When Pd2Pt3Ag4 (Fmm2) is calculated with DFT-LDA, the density of states within about 0.4 eV of the Fermi energy is 0.809 states/eV per atom. We ran HSE on ZrAl2 (P6/mmm) and found that its density of states within about 0.4 eV of the Fermi energy is 0.346 states/eV per atom. We ran OFR2 on Pd₁₀CdIn (C2/m, monoclinic) (remark: doubtful) and found that its density of states within about 0.4 eV of the Fermi energy is 0.920 states/eV per atom. When Al₂B₅N₆P (R3m, rhombohedral) is calculated with TM, the density of states within about 0.4 eV of the Fermi energy is 0.039 states/eV per atom. We ran HSE on HfTiTe₄ (I4̄m2, tetragonal) and found that its density of states within about 0.4 eV of the Fermi energy is 0.264 states/eV per atom. When W₂ZnS₄ (Fd3̄m, cubic) is calculated with r²SCAN, the density of states within about 0.4 eV of the Fermi energy is 0.564 states/eV per atom. We ran DFT-LDA on Ti₂TaNbGe₄As₄ (I4mm, tetragonal) and found that its density of states within about 0.4 eV of the Fermi energy is 0.291 states/eV per atom and its TiNbGe₂As₂–TiTaGe₂As₂ mixing energy (P4mm endmembers as reference) is -0.171 meV per atom. We ran r²SCAN on Sr₂PdPtAs₂ (Pc, monoclinic) and found that its density of states within about 0.4 eV of the Fermi energy is 0.405 states/eV per atom, its maximum zone-centre vibrational frequency of the computational cell is 215.2 1/cm and its SrPtAs–SrPdAs mixing energy (I41md endmembers as reference) is -2.546 meV per atom. We ran optB88-vdW on TaMo₃Se₇Te (P3m1, trigonal) (pressure: 1.5 GPa) and found that its density of states within about 0.4 eV of the Fermi energy is 0.253 states/eV per atom. When Zr₃ScAu₄ (I4mm, tetragonal) is calculated with r²SCAN, the density of states within about 0.4 eV of the Fermi energy is 0.626 states/eV per atom and the maximum zone-centre vibrational frequency of the computational cell is 233.9 1/cm. We ran r²SCAN on Rh₃Pt₆ZnCd₂ (C2/m, monoclinic) and found that its density of states within about 0.4 eV of the Fermi energy is 0.770 states/eV per atom, its maximum zone-centre vibrational frequency of the computational cell is 215.6 1/cm and its RhPt₂Zn–RhPt₂Cd mixing energy (Cmmm endmembers as reference) is 6.207 meV per atom. We ran GGA-PBEsol on Sc2IrNi (Cmmm) and found that its density of states within about 0.4 eV of the Fermi energy is 0.543 states/eV per atom and its maximum zone-centre vibrational frequency of the computational cell is 331.8 1/cm. When Ta₄Nb₂V (Cmmm, orthorhombic) is calculated with v2-sregTM, the density of states within about 0.4 eV of the Fermi energy is 0.983 states/eV per atom. We ran GGA-PBEsol on AuCuSn (Imm2, orthorhombic) and found that its density of states within about 0.4 eV of the Fermi energy is 0.307 states/eV per atom, its maximum zone-centre vibrational frequency of the computational cell is 185.5 1/cm, its Drude ħω_p (rms average over x, y and z) is 7.101 eV and its mean ρ0 × λ over crystal directions is 10.70 10⁻¹⁶ Ω m². When In₂SbN (P4̄m2, tetragonal) is calculated with vdW-DF-cx, the density of states within about 0.4 eV of the Fermi energy is 0.465 states/eV per atom. We ran SG4 on Ta₂H (I4₁/amd, tetragonal) and found that its density of states within about 0.4 eV of the Fermi energy is 0.518 states/eV per atom. When NbWMo2Si8 (Pmmm) is calculated with HSEsol, the density of states within about 0.4 eV of the Fermi energy is 0.177 states/eV per atom. We ran vdW-DF3-opt2 on Mo₃W (Pm3̄n, cubic) and found that its density of states within about 0.4 eV of the Fermi energy is 0.642 states/eV per atom. We ran r2SCAN+SOC on Zr₃C₂Si (P6₃/mmc, hexagonal) and found that its density of states within about 0.4 eV of the Fermi energy is 0.276 states/eV per atom. When LuGeS (P4/nmm, tetragonal) is calculated with optB86b-vdW, the density of states within about 0.4 eV of the Fermi energy is 0.313 states/eV per atom. When Ti₃Zn₆Si₂Ge (C2/m, monoclinic) is calculated with BEEF-vdW, the density of states within about 0.4 eV of the Fermi energy is 0.397 states/eV per atom and the TiZn₂Si–TiZn₂Ge mixing energy (P4/mmm endmembers as reference) is 2.535 meV per atom. We ran SCAN+rVV10 on Pt₃Zn (Fmmm, orthorhombic) and found that its density of states within about 0.4 eV of the Fermi energy is 0.929 states/eV per atom. We ran r2SCAN+D3(BJ) on Ta2VIr3Rh3Zn3 (Imm2) and found that its density of states within about 0.4 eV of the Fermi energy is 0.353 states/eV per atom. When RhCd₂Zn₃ (P4/mmm, tetragonal) is calculated with rev-vdW-DF2, the density of states within about 0.4 eV of the Fermi energy is 0.338 states/eV per atom. We ran optPBE-vdW on TiNbB₄ (Pmmm, orthorhombic) (1/1 superlattice) and found that its density of states within about 0.4 eV of the Fermi energy is 0.268 states/eV per atom, its Drude ħω_p (rms average over x, y and z) is 6.431 eV and its mean ρ0 × λ over crystal directions is 8.896 10⁻¹⁶ Ω m². We ran r²SCAN on HfCoNiGa (Imm2, orthorhombic) (remark: doubtful: the cells may be in different spin or electronic states, so their differences needn't come from the stated change) and found that its density of states within about 0.4 eV of the Fermi energy is 0.789 states/eV per atom. When Ti₄NbCo (P4/mmm, tetragonal) is calculated with GGA-PBEsol, the density of states within about 0.4 eV of the Fermi energy is 1.198 states/eV per atom, the DOS spin polarization near EF is -0.27 % and the largest local magnetic moment (spin contribution) is 0.322 μB. We ran HSE on Co₄Al₃Ge (Pmmm, orthorhombic) and found that its density of states within about 0.4 eV of the Fermi energy is 0.284 states/eV per atom, its DOS spin polarization near EF is 3.57 % and its largest local magnetic moment (spin contribution) is 0.925 μB. We ran AM05 on CrBiO4 (C2/c) and found that its density of states within about 0.4 eV of the Fermi energy is 0.375 states/eV per atom, its DOS spin polarization near EF is 76.06 % and its largest local magnetic moment (spin contribution) is 0.902 μB. We ran GGA-PBEsol on Zr₄SnGe (Imma, orthorhombic) and found that its density of states within about 0.4 eV of the Fermi energy is 0.751 states/eV per atom. When Ti2VAlC2 (P63mc) is calculated with GGA-PBEsol, the density of states within about 0.4 eV of the Fermi energy is 0.404 states/eV per atom, the modulus of rigidity (Hill average) is 141.3 GPa, the E_VRH is 336.0 GPa, the c11 is 373.9 GPa, the c12 is 88.64 GPa and the c13 is 92.17 GPa. When Sc₃Co₂Pd (P4/mmm, tetragonal) is calculated with r²SCAN, the density of states within about 0.4 eV of the Fermi energy is 0.381 states/eV per atom, the DOS spin polarization near EF is 40.55 % and the largest local magnetic moment (spin contribution) is 1.252 μB.